| Crystal | Symmetry | Functional | Remark | K/μ | P-wave velocity VP [km s⁻¹] | Shear sound velocity [km s⁻¹] | Average speed of sound [km s⁻¹] | Debye temperature (ΘD) [K] | κ_min [W m⁻¹ K⁻¹] |
|---|---|---|---|---|---|---|---|---|---|
| Fe5Sr4BaO15 | Cmmm, no. 65 | r2SCAN+U | metallic, and in good metals electrons carry most of the heat | 1.61 | 7.16 | 4.17 | 4.63 | 609 | 1.7 |
| ZnCu2Zr | P6_3/mmc, no. 194 | r²SCAN | metallic, and in good metals electrons carry most of the heat | 2.40 | 5.18 | 2.68 | 3.00 | 362 | 0.96 |
| Al3Zn2La2 | C2/m, no. 12 | r²SCAN | metallic, and in good metals electrons carry most of the heat | 1.46 | 4.74 | 2.84 | 3.14 | 334 | 0.74 |
| Ag2PrGe2 | I4/mmm, no. 139 | r²SCAN | metallic, and in good metals electrons carry most of the heat | 1.87 | 4.35 | 2.43 | 2.71 | 294 | 0.68 |
| Y4Al2S | C2/m | r²SCAN | metallic, and in good metals electrons carry most of the heat | 1.87 | 5.26 | 2.94 | 3.27 | 331 | 0.71 |
| FeNb2Si3 | P6_3/mmc, no. 194 | r²SCAN | metallic, and in good metals electrons carry most of the heat | 1.60 | 7.84 | 4.57 | 5.07 | 640 | 1.7 |
| MgIBr | C2/m | r2SCAN+rVV10 | - | 1.88 | 2.79 | 1.56 | 1.73 | 165 | 0.34 |
| SrSnAs2O8 | C2/m, no. 12 | r²SCAN | - | 1.56 | 4.95 | 2.91 | 3.23 | 396 | 1.0 |
| C10H12MnN2O8S2 | P2_1/c, no. 14 | r2SCAN+rVV10 | - | 2.33 | 4.63 | 2.42 | 2.71 | 377 | 1.2 |
| ordered W0.5Mo0.5Co3 | P-6m2, no. 187 | r²SCAN | metallic, and in good metals electrons carry most of the heat | 1.90 | 6.02 | 3.34 | 3.72 | 491 | 1.4 |
| Ti2WB6 | P6/mmm | r²SCAN | metallic, and in good metals electrons carry most of the heat | 1.18 | 9.12 | 5.75 | 6.33 | 922 | 2.8 |
| Lu2Co(SO4)2(TeO3)2 | P-1 | r2SCAN+U | - | 1.59 | 3.95 | 2.31 | 2.56 | 315 | 0.81 |